Within hybrid DFT (HSE06), ScZr2Ga6 (space group P6/mmm) is found to have a density of states within about 0.2 eV of the Fermi level of 0.285 states/eV per atom.